DFT results

When TiAl3 (Pmmm) is calculated with DFT (PBEsol) (remark: doubtful), the average electron speed at the Fermi level is 3.798 10⁵ m/s.
We ran DFT (PBEsol) on Re$_{2}$Al (I4/mmm) (remark: doubtful) and found that its average electron speed at the Fermi level is 4.871 10⁵ m/s.
We ran r2SCAN meta-GGA on L12 CrPt$_{3}$ (Pm$\bar{3}$m) (under biaxial strain of +1.5% in the (001) plane, other dimensions fixed) (remark: doubtful) and found that its average electron speed at the Fermi level is 3.013 10⁵ m/s.
We ran HSE06 hybrid DFT on Ni$_{2}$CuIn (P4/mmm) (remark: doubtful) and found that its average electron speed at the Fermi level is 5.679 10⁵ m/s.
We ran DFT (PBEsol) on Sc$_{2}$TeS (R3m) (under biaxial strain of +2% in the (11$\bar{2}$0) plane) and found that its average electron speed at the Fermi level is 2.821 10⁵ m/s, its elastic strain energy is 9.120 meV atom⁻¹ and its average in-plane normal stress (+ tensile, − compressive) is 3.503 GPa.
When Lu$_{2}$PdAg (P4/mmm) is calculated with HSE06 hybrid DFT (remark: doubtful), the average electron speed at the Fermi level is 8.065 10⁵ m/s.
We ran SG4 on AlSbAs2 (Cm) (remark: doubtful) and found that its average electron speed at the Fermi level is 10.36 10⁵ m/s.
When Rh3Zn (P4/mmm) is calculated with DFT (PBEsol) (remark: doubtful), the average electron speed at the Fermi level is 3.142 10⁵ m/s.
When Nb$_{2}$MnRu (Fm$\bar{3}$m) is calculated with rMS-RPBEl, the average electron speed at the Fermi level is 3.685 10⁵ m/s.
When AgIn$_{3}$ (P4/mmm) is calculated with r2SCAN meta-GGA, the average electron speed at the Fermi level is 10.59 10⁵ m/s, the direction-averaged Drude plasma frequency is 8.546 eV, the unscreened plasma energy in the basal plane is 9.183 eV, the Drude plasma energy ħω_p along the c axis is 7.102 eV, the mean ρ$_{0}$ × λ over crystal directions is 9.208 10⁻¹⁶ Ω m² and the basal-plane resistivity scaling figure of merit (ρ$_{0λ}$) is 8.135 10⁻¹⁶ Ω m².
We ran r2SCAN+SOC on SrMgIrGa (R3m) (on the lattice of SrMgNiGa) (remark: doubtful) and found that its average electron speed at the Fermi level is 4.673 10⁵ m/s.
When ScRhNiZn (F-43m) is calculated with BLYP, the average electron speed at the Fermi level is 3.584 10⁵ m/s.
We ran HSE06 hybrid DFT on Sr$_{2}$MgAl (P4mm) and found that its average electron speed at the Fermi level is 4.745 10⁵ m/s.
When Hf$_{2}$SiGe (Amm2) is calculated with HSE06 hybrid DFT (remark: doubtful), the average electron speed at the Fermi level is 5.005 10⁵ m/s.
We ran SG4 on omega-phase titanium (uniaxial strain ε = +1.2% along [1$\bar{1}$00]) and found that its average electron speed at the Fermi level is 2.214 10⁵ m/s, its elastic strain energy is 0.957 meV atom⁻¹ and its axial stress under uniaxial loading (tensile positive) is 1.973 GPa.
We ran HSE06 hybrid DFT on SrHfAu$_{2}$ (P4/mmm) (remark: doubtful) and found that its average electron speed at the Fermi level is 5.267 10⁵ m/s.